r²SCAN run on cubic TaRuAs (F-43m) finished: isochoric specific heat at 298 K = 0.195 J/(g K)
r²SCAN run on trigonal Fr2TcF6 (P-3m1) finished: isochoric specific heat at 298 K = 0.298 J/(g K)
r²SCAN run on Ta2Ir2InSb (I-42d) finished: isochoric specific heat at 298 K = 0.145 J/(g K)
r²SCAN run on LaAgOS (P4/nmm) finished: isochoric specific heat at 298 K = 0.308 J/(g K)
r²SCAN run on orthorhombic CuBSeS (I2_12_12_1) finished: isochoric specific heat at 298 K = 0.441 J/(g K)
r²SCAN run on monoclinic Ru2O5 (C2/m) finished: isochoric specific heat at 298 K = 0.449 J/(g K)
r²SCAN run on monoclinic Sm2MoO6 finished: isochoric specific heat at 298 K = 0.351 J/(g K)
r²SCAN run on rhombohedral LiAuF6 (R-3) finished: isochoric specific heat at 298 K = 0.506 J/(g K)
r²SCAN run on inverse spinel Mg2SnO4 (Imma) finished: isochoric specific heat at 298 K = 0.558 J/(g K)
r²SCAN run on tetragonal MgGeP2 (I-42d) finished: isochoric specific heat at 298 K = 0.545 J/(g K)
r²SCAN run on orthorhombic Sr2CuF6 (Cmce) finished: isochoric specific heat at 298 K = 0.561 J/(g K)
r²SCAN run on Gd3AuO6 (P-1) finished: isochoric specific heat at 298 K = 0.266 J/(g K)